TiCl4* on bixbyite Y2O3(111) fluorinated to 9.3 F per nm² (undissociated, 0.52 molecules/nm²) was studied in HSE06-D3//r²SCAN+rVV10 (remark: not checked against measurements; one of several forms of this termination), where its adsorption energy (negative if bound) equals -2.72 eV.
gaseous MnCl(CO)2 (name: dicarbonylchloromanganese) was studied in ωB97M-V//ωB97X-D3(BJ) (remark: not checked against measurements), where its vertical ionization energy equals 7.49 eV and its adiabatic ionization energy equals 6.92 eV.
Within ωB97X-D3(BJ), gaseous RhCp⁻ (quartet, anion of: (cyclopentadienyl)rhodium) is found to have a Hirshfeld charge on the Rh atom of -0.37 e, a Hirshfeld charge on the cyclopentadienyl ligand of -0.63 e, a Hirshfeld spin population on the Rh atom of 2.59 and a Hirshfeld spin population on the cyclopentadienyl ligand of 0.41.
Within r²SCAN ΔSCF, an In atom (with a share of the trapped electrons; neighbours O at 2.06, 2.13 and 2.22 Å; nearest metal Zn at 2.92 Å; 5.11 Å from the defect) at interstitial H (charge -1; as a hydroxyl; nearest metals Zn at 2.3 Å, In at 2.6 Å, In at 2.7 Å, In at 2.8 Å and Ga at 2.9 Å) in low-density amorphous InGaZnO4 (4.75 g/cm³) (remark: not checked against measurements; a learned potential made the glass; metals trap two of the electrons, and in HSE06 such forms are almost never as stable as charge +1; includes a lasting rearrangement of the glass; without the cell's charged background, about 0.2 eV higher per unit of positive charge) is found to have a core-level In 3d binding-energy shift (relative to its element's mean in the defect-free film) of -0.49 eV.
Within HSE06+rVV10 on r²SCAN+rVV10 geometries, one Pd atom on defect-free freestanding single-layer 1T-PtS2 (adsorption site, 48-atom periodic sheet) is found to have a highest filled level relative to the vacuum (on the atom's side) of -6.05 eV and a lowest empty level relative to the vacuum (on the atom's side) of -4.43 eV.
electron-impact dissociative attachment of SnF4(CO) gas forming SnF3(CO) and F⁻ was studied in B2GP-PLYP-D3(BJ)//ωB97X-D3(BJ) (remark: not checked against measurements), where its thermochemical threshold energy at 0 K equals 1.28 eV.
Within CCSD(T)//ωB97X-D3(BJ), the gas-phase dissociative electron attachment e⁻ + AlH(OiPr) → Al(OiPr) + H⁻ (remark: not checked against measurements) is found to have a thermochemical threshold energy at 0 K of 0.70 eV.
Within scalar-relativistic r²SCAN, the isolated neutral Fe–Ge diatomic system (for the lowest state found, signed by the polarity of the germanium end) is found to have a dipole moment (2 Å apart) of -1.51 D.
Within r²SCAN with semicore states, an In atom (bonded to 6 O at 2.09 to 2.33 Å) in a-In–Ga–Zn–O with cation ratio In:Ga:Zn = 2:2:1 (melt-quench model no. 3, without defects) (remark: such values missed their lab check, which had only other elements; a learned potential made the glass) is found to have a quadrupole coupling C_Q of ¹¹⁵In of -157 MHz.
Within HSE06, In on Ga's site in CuAu-ordered GaAlAs2 (space group P-4m2) (an ordered alloy, with the pure elements as reservoirs) (remark: not checked against measurements) is found to have a formation energy with Fermi level in mid gap of 0.34 eV, a most stable charge with Fermi level in mid gap of 0.00 e and a formation energy with Fermi level at valence band top (charge 0) of 0.34 eV.
Site-exchange disorder in trigonal Ni2Al3 (space group P-3m1, #164) (degree of long-range order η = 0.75, 1 for perfect order, 0 for a random alloy, no lattice vibrations, isotropic average) was studied in PBEsol + Kubo-Greenwood (remark: not checked against measurements), where its residual resistivity equals 65.9 μΩ cm.
the gas-phase dissociative ionization e⁻ + InFBr → InF⁺ + Br + 2 e⁻ was studied in r²SCAN-D4//ωB97X-D3(BJ) (remark: not checked against measurements), where its thermochemical threshold energy at 0 K equals 11.38 eV.